Simulation summary

Calculations on Pb2STe [Pm, #6] with HSEsol yield a calculated band gap Eg of 0.7 eV.